With r2SCAN, we obtain for the Cr-Rh-Au compound CrRh6Au (space group P4/mmm) an elastic constant C13 of 171.5 GPa, an elastic constant C33 of 355.5 GPa, an elastic constant C44 of 142.1 GPa, a largest spin moment on one atom of 2.536 μB, a Poisson's ratio (Hill average) of 0.278 and a longitudinal speed of sound in a polycrystal of 5.580 km/s.

With PBEsol, we obtain for Cr7Pb (space group I4/mmm) (remark: doubtful) an elastic constant C13 of 107.4 GPa, an elastic constant C33 of 256.1 GPa, an elastic constant C44 of 100.4 GPa, a largest spin moment on one atom of 1.875 μB, a Poisson's ratio (Hill average) of 0.253 and a longitudinal speed of sound in a polycrystal of 5.636 km/s.

With WC, we obtain for LiInGeSe4 (space group I-4) an elastic constant C13 of 25.68 GPa, an elastic constant C33 of 45.46 GPa, an elastic constant C44 of 23.43 GPa, a Poisson's ratio (Hill average) of 0.275, a longitudinal speed of sound in a polycrystal of 3.276 km/s and a transverse speed of sound in a polycrystal of 1.825 km/s.

Calculations on Ba2ZrO2Se2 (space group I4/mmm) with PBEsol yield an elastic constant C13 of 23.40 GPa, an elastic constant C33 of 103.6 GPa, an elastic constant C44 of 24.96 GPa, a Poisson's ratio (Hill average) of 0.255, a longitudinal speed of sound in a polycrystal of 4.620 km/s and a transverse speed of sound in a polycrystal of 2.649 km/s.

Calculations on BaSrSTe (space group R3m) with HSE06 yield an elastic constant C13 of 26.75 GPa, an elastic constant C33 of 63.48 GPa, an elastic constant C44 of 30.09 GPa, a Poisson's ratio (Hill average) of 0.249, a longitudinal speed of sound in a polycrystal of 3.899 km/s and a transverse speed of sound in a polycrystal of 2.253 km/s.

Calculations on the potassium aluminum hydride K2AlH5 (space group P4/mmm) with PBEsol yield an elastic constant C13 of 11.23 GPa, an elastic constant C33 of 68.00 GPa, an elastic constant C44 of 17.05 GPa, a Poisson's ratio (Hill average) of 0.205, a longitudinal speed of sound in a polycrystal of 5.306 km/s and a transverse speed of sound in a polycrystal of 3.231 km/s.

With PBEsol, we obtain for the zinc zirconium nitride ZnZrN2 (space group I41/amd) an elastic constant C13 of 145.9 GPa, an elastic constant C33 of 155.9 GPa, an elastic constant C44 of 100.6 GPa, a Poisson's ratio (Hill average) of 0.301, a longitudinal speed of sound in a polycrystal of 6.619 km/s and a transverse speed of sound in a polycrystal of 3.532 km/s.

Calculations on the manganese iridium phosphide MnIrP (space group P-62m) with PBEsol yield an elastic constant C13 of 157.3 GPa, an elastic constant C33 of 296.3 GPa, an elastic constant C44 of 83.32 GPa, a largest spin moment on one atom of 3.039 μB, a Poisson's ratio (Hill average) of 0.348 and a longitudinal speed of sound in a polycrystal of 5.322 km/s.

With r2SCAN, we obtain for the Fe-Ir-Ga-Sn compound Fe4Ir2GaSn (space group P-4m2) (fixed Fe4Ir2GaGe cell) an elastic constant C13 of 245.1 GPa, an elastic constant C33 of 276.0 GPa, an elastic constant C44 of 146.2 GPa, a largest spin moment on one atom of 3.035 μB, a Poisson's ratio (Hill average) of 0.390 and a longitudinal speed of sound in a polycrystal of 5.078 km/s.

With PBEsol, we obtain for RuNiAl2 (space group P4/mmm) an elastic constant C13 of 125.8 GPa, an elastic constant C33 of 336.0 GPa, an elastic constant C44 of 116.1 GPa, a Poisson's ratio (Hill average) of 0.262, a longitudinal speed of sound in a polycrystal of 6.896 km/s and a transverse speed of sound in a polycrystal of 3.919 km/s.

Calculations on RbAlAsH (space group P63mc) (fixed RbAlPH cell) with PBEsol yield an elastic constant C13 of 26.26 GPa, an elastic constant C33 of 62.88 GPa, an elastic constant C44 of 26.91 GPa, a Poisson's ratio (Hill average) of 0.273, a longitudinal speed of sound in a polycrystal of 4.721 km/s and a transverse speed of sound in a polycrystal of 2.636 km/s.

With r2SCAN, we obtain for LiPtPd2 (space group P4/mmm) an elastic constant C13 of 139.1 GPa, an elastic constant C33 of 216.1 GPa, an elastic constant C44 of 87.07 GPa, a Poisson's ratio (Hill average) of 0.334, a longitudinal speed of sound in a polycrystal of 4.381 km/s and a transverse speed of sound in a polycrystal of 2.190 km/s.